First-principles data

At the r2SCAN level, Bi2Se in P-3m1, no. 164 ((10-10) plane strained biaxially by +2%) shows a mean in-plane stress, positive in tension of 0.968 GPa.
At the PBE level, Al3Co in Pm-3m, no. 221 (remark: doubtful) shows a mean Fermi velocity of 5.351 10⁵ m/s.